RbTlBi2O4 in C2, ε_[100] = +2%, uniaxial; HSE06@PBE; theoretical electronic band gap 3.07 eV